Q: What does r²SCAN give for a neutral Mo antisite on the Ta site (Mo$_{\mathrm{Ta}}$) in a sheet of TaMoSe$_4$ (36-atom cell)?
A: The mean density of states in a window of roughly ±0.4 eV centred on E$_F$ is 0.445 states/eV per atom.

Q: What does GGA-PBEsol give for a neutral Rh antisite on the Al site (Rh$_{\mathrm{Al}}$) (next to 5 Al, 4 Rh, 4 Ru and 1 Ta) in TaRu$_2$RhAl$_2$ (P4mm, tetragonal) (48-atom cell)?
A: The mean density of states in a window of roughly ±0.4 eV centred on E$_F$ is 0.597 states/eV per atom.

Q: What does HSE give for a substitutional Sb impurity at the Sn site (Sb$_{\mathrm{Sn}}$) (next to 2 Ge and 2 Sn) in Sn$_2$Ge$_3$ (C2, monoclinic) (1 in 12)?
A: The mean density of states in a window of roughly ±0.4 eV centred on E$_F$ is 0.169 states/eV per atom.

Task: estimate the optB86b-vdW+U result for a substitutional Br impurity at the O site (Br$_{\mathrm{O}}$) (3-fold site) in orthorhombic SrCuO$_2$ (1 in 16).
Answer: mean density of states in a window of roughly ±0.4 eV centred on E$_F$ 0.198 states/eV per atom

Q: What does GGA-PBEsol give for a substitutional As impurity at the Ge site (As$_{\mathrm{Ge}}$) in V$_4$GaGe (P4/mmm, tetragonal) (1 in 4)?
A: The mean density of states in a window of roughly ±0.4 eV centred on E$_F$ is 0.753 states/eV per atom.

Q: What does GGA-PBEsol give for a neutral N interstitial defect (N$_{\mathrm{i}}$) in Mn$_2$PtNi$_9$ (Cmmm, orthorhombic) (24-atom cell)?
A: The mean density of states in a window of roughly ±0.4 eV centred on E$_F$ is 1.281 states/eV per atom, the near-E$_F$ spin polarization is -11.18 %, the total spin magnetic moment of the cell is 19.95 Bohr magnetons and the maximum site-projected spin moment is 3.072 Bohr magnetons.

Q: What does r²SCAN give for a substitutional Si impurity at the Ni site (Si$_{\mathrm{Ni}}$) in L12 MnNi$_3$ (1 in 24)?
A: The mean density of states in a window of roughly ±0.4 eV centred on E$_F$ is 0.582 states/eV per atom, the near-E$_F$ spin polarization is -25.99 % and the maximum site-projected spin moment is 3.640 Bohr magnetons.

Q: What does GGA-PBEsol give for a substitutional Mg impurity at the Zn site (Mg$_{\mathrm{Zn}}$) (site 3 of 3) in Sr$_2$Pd$_4$Zn$_5$ (Fmmm, orthorhombic) (1 in 15)?
A: The mean density of states in a window of roughly ±0.4 eV centred on E$_F$ is 0.364 states/eV per atom.

Task: estimate the r²SCAN result for MgFe4Sn6 (I-42m).
Answer: mean density of states in a window of roughly ±0.4 eV centred on E$_F$ 0.563 states/eV per atom, near-E$_F$ spin polarization -21.64 % and maximum site-projected spin moment 2.409 Bohr magnetons

Task: estimate the r²SCAN result for a substitutional As impurity (As$_{\mathrm{Co}}$) in hcp cobalt (P6$_3$/mmc, hexagonal) (1 in 36).
Answer: mean density of states in a window of roughly ±0.4 eV centred on E$_F$ 0.822 states/eV per atom, near-E$_F$ spin polarization -65.76 % and maximum site-projected spin moment 1.862 Bohr magnetons

Q: What does HSEsol give for InSnBi (F$\bar{4}$3m, cubic) (remark: doubtful)?
A: The mean density of states in a window of roughly ±0.4 eV centred on E$_F$ is 0.211 states/eV per atom.

Q: What does BEEF-vdW give for a substitutional Cu impurity at the Ni site (Cu$_{\mathrm{Ni}}$) in Co$_5$NiS$_8$ (F$\bar{4}$3m, cubic) (1 in 4)?
A: The mean density of states in a window of roughly ±0.4 eV centred on E$_F$ is 0.674 states/eV per atom.

Task: estimate the GGA-PBEsol result for a neutral C interstitial (C$_{\mathrm{i}}$) in Hf$_3$C$_2$Sb (P6$_3$/mmc, hexagonal) (36-atom cell).
Answer: mean density of states in a window of roughly ±0.4 eV centred on E$_F$ 0.300 states/eV per atom

Q: What does r²SCAN give for a substitutional Mo impurity at the Nb site (Mo$_{\mathrm{Nb}}$) in Heusler NbCo$_2$Al (Fm$\bar{3}$m, cubic) (1 in 8)?
A: The mean density of states in a window of roughly ±0.4 eV centred on E$_F$ is 0.218 states/eV per atom, the near-E$_F$ spin polarization is 92.04 %, the total spin magnetic moment of the cell is 17 Bohr magnetons and the maximum site-projected spin moment is 1.246 Bohr magnetons.

Task: estimate the DFT-LDA result for Zr$_5$Ti$_3$N$_8$ (P2/m, monoclinic).
Answer: mean density of states in a window of roughly ±0.4 eV centred on E$_F$ 0.377 states/eV per atom

Task: estimate the r²SCAN result for a neutral In antisite on the Mg site (In$_{\mathrm{Mg}}$) in MgHf$_4$In$_5$ (P4/mmm, tetragonal) (40-atom cell).
Answer: mean density of states in a window of roughly ±0.4 eV centred on E$_F$ 0.524 states/eV per atom

Q: What does AM05 give for ZnAl (P4/nmm, tetragonal) (remark: doubtful)?
A: The mean density of states in a window of roughly ±0.4 eV centred on E$_F$ is 0.341 states/eV per atom.

Q: What does r2SCAN+SOC give for a substitutional Pb impurity at the Ge site (Pb$_{\mathrm{Ge}}$) (site 1 of 2) in Ba$_4$Ge$_2$O (P2$_1$/m, monoclinic) (1 in 8)?
A: The mean density of states in a window of roughly ±0.4 eV centred on E$_F$ is 0.297 states/eV per atom.

Task: estimate the HSE result for Nb$_5$Ni$_4$P$_4$ (P$\bar{1}$, triclinic).
Answer: mean density of states in a window of roughly ±0.4 eV centred on E$_F$ 0.297 states/eV per atom

Q: What does GGA-PBEsol give for a substitutional Br impurity at the Se site (Br$_{\mathrm{Se}}$) in Sc$_2$SeS (P6$_3$/mmc, hexagonal) (1 in 8)?
A: The mean density of states in a window of roughly ±0.4 eV centred on E$_F$ is 0.409 states/eV per atom.

Task: estimate the r²SCAN result for Si substituting for Al (next to 6 Al, 3 Mo and 3 Nb) in NbMo3Al2C2 (P3m1) (1 in 8).
Answer: mean density of states in a window of roughly ±0.4 eV centred on E$_F$ 0.513 states/eV per atom

Task: estimate the r²SCAN result for a substitutional Cd impurity at the Al site (Cd$_{\mathrm{Al}}$) in HfRh$_4$Zn$_2$Al (P4/mmm, tetragonal) (1 in 4).
Answer: mean density of states in a window of roughly ±0.4 eV centred on E$_F$ 0.258 states/eV per atom

Task: estimate the GGA-PBEsol result for a substitutional Nb impurity at the vanadium site (Nb$_{\mathrm{V}}$) in VRuPtNi (Pmmm, orthorhombic) (1 in 8).
Answer: mean density of states in a window of roughly ±0.4 eV centred on E$_F$ 0.920 states/eV per atom

Q: What does r²SCAN give for Fe$_3$Pt$_4$Ni (Pmma, orthorhombic)?
A: The mean density of states in a window of roughly ±0.4 eV centred on E$_F$ is 0.620 states/eV per atom, the near-E$_F$ spin polarization is -48.08 % and the maximum site-projected spin moment is 3.367 Bohr magnetons.

Task: estimate the r²SCAN result for a substitutional vanadium impurity at the Hf site (next to 5 Hf, 4 Rh and 4 Zr) in Hf$_3$ZrRh$_2$ (P4mm, tetragonal) (1 in 12).
Answer: mean density of states in a window of roughly ±0.4 eV centred on E$_F$ 0.701 states/eV per atom

Q: What does r2SCAN+SOC give for Si substituting for Al (7-fold site) in SrCu2Al3 (Cmcm) (1 in 12)?
A: The mean density of states in a window of roughly ±0.4 eV centred on E$_F$ is 0.207 states/eV per atom.

Task: estimate the HSE03+SOC result for LaSc3Al8 (Cm).
Answer: mean density of states in a window of roughly ±0.4 eV centred on E$_F$ 0.483 states/eV per atom

Task: estimate the r²SCAN result for a neutral Si antisite on the Co site (Si$_{\mathrm{Co}}$) (next to 1 Al and 7 Si) in Co$_3$AlSi$_5$ (P$\bar{1}$, triclinic) (36-atom cell).
Answer: mean density of states in a window of roughly ±0.4 eV centred on E$_F$ 0.335 states/eV per atom

Q: What does r2SCAN+rVV10 give for a neutral Cr antisite on the Nb site (Cr$_{\mathrm{Nb}}$) in Nb$_2$MoCrN$_4$ (C2/m, monoclinic) (32-atom cell) (remark: doubtful)?
A: The mean density of states in a window of roughly ±0.4 eV centred on E$_F$ is 0.243 states/eV per atom, the near-E$_F$ spin polarization is 8.21 %, the total spin magnetic moment of the cell is 0.265 Bohr magnetons and the maximum site-projected spin moment is 2.408 Bohr magnetons.

Q: What does HSE give for Sr substituting for Ba in Ba2AuSb (P4/mmm) (6.25% Sr)?
A: The mean density of states in a window of roughly ±0.4 eV centred on E$_F$ is 0.271 states/eV per atom.

Q: What does r2SCAN+rVV10 give for D019 WCo3 (P63/mmc)?
A: The mean density of states in a window of roughly ±0.4 eV centred on E$_F$ is 0.591 states/eV per atom, the near-E$_F$ spin polarization is -0.46 % and the maximum site-projected spin moment is 0.719 Bohr magnetons.

Task: estimate the AM05 result for a neutral Al antisite on the Rh site (Al$_{\mathrm{Rh}}$) in W$_2$RhAl$_5$ (P4/mmm, tetragonal) (32-atom cell).
Answer: mean density of states in a window of roughly ±0.4 eV centred on E$_F$ 0.517 states/eV per atom